Simulation summary

* Y3AsTe3 (P2_1/m): r2SCAN+rVV10 bulk modulus K 45 GPa
* Ba2ZrO4 (Pbam): r²SCAN magnetization M 0.00 μB per atom
* MgBiO3 (R3): r²SCAN ρ_calc 7.41 g/cm3, signed distance to the hull of all other phases (positive above) 76 meV per atom, E_coh 4.28 eV/atom
* Pb2IBrF2(110) (P4mm): r2SCAN+rVV10 electron affinity (semilocal DFT) 3.79 eV, E_vac − E_VBM (semilocal DFT) 6.29 eV
* Ac2S3 (Pnma): r²SCAN magnetization M 0.00 μB per atom
* Zr3GeN (Cmcm): r²SCAN V/N 16.9 Å^3/atom
* LuGaO3 (P63cm): HSE calculated smallest direct band-gap energy Eg,dir 4.69 eV, calculated band gap with SOC 4.64 eV
* 2H-SiC (P6_3mc), Mn at an interstitial site: r2SCAN, against HSE06's band edges donor level below the CBM 0.40 eV, depth of the defect's deepest level from the nearer band edge 0.93 eV
* wurtz-stannite CdCu2SiSe4: DD-r2SCANH with spin-orbit coupling calculated energy gap 1.62 eV
* TlHfF5 (P21/c): DD-RSH-CAM with spin-orbit coupling calculated energy gap 7.34 eV
* Sn6Fe6Zr(0001) (P6/mmm): RPBE RPBE-calculated oxygen adsorption energy ΔE_O* 0.26 eV, RPBE adsorption energy of CO -0.89 eV, ΔE_O* − ΔE_CO* from RPBE 1.15 eV
* V4MoMn (P4/mmm), (103) surface: r²SCAN workfunction 4.62 eV
* SnS (P21/m): r2SCAN+rVV10 E_form -0.50 eV/atom; vs measured: SnS (Pnma): formation enthalpy -100 kJ/mol (298 K)
* MoW11O36 (P1): r2SCAN+rVV10 shear modulus 55 GPa, tensile modulus 121 GPa
* Ruddlesden–Popper Sn2Ba3O7: HSE calculated energy gap 3.54 eV
* AgNiLu2 (P4/mmm): r²SCAN ρ_calc 10.83 g/cm3, signed distance to the hull of all other phases (positive above) 18 meV per atom, E_coh 4.41 eV/atom, electronic DOS g(EF) 0.62 per eV per atom
* double perovskite NbScBa2O6 (Fm-3m): r²SCAN ρ_calc 6.04 g/cm3, signed distance to the hull of all other phases (positive above) -88 meV per atom, E_coh 6.58 eV/atom
* chalcopyrite GaAgTe2: an optimally tuned hybrid (PBE-based) tuned percentage of short-range HF exchange 30.3 %, spread Ω of the Wannier function used in the optimal tuning 3.18 Å²
* Pa3AuLi12Se16 (C2): r²SCAN ρ_calc 5.35 g/cm3, signed distance to the hull of all other phases (positive above) 49 meV per atom, E_coh 3.86 eV/atom
* VTiLi2O5 (P4/nmm): r2SCAN+U E_form -2.71 eV/atom
* Hg4SiSe6 (Cc): r2SCAN+rVV10 E_form -0.32 eV/atom
* Ga24Co11Li (I4/mmm): r²SCAN V/N 14.7 Å^3/atom
* Ti24Hf8N32Se (R3m), spin-restricted: r²SCAN ρ_calc 7.66 g/cm3, E_coh 6.67 eV/atom, electronic DOS g(EF) 0.413 per eV per atom
* NaAu4In2 (I4/mmm), (001) surface: r²SCAN workfunction 4.30 eV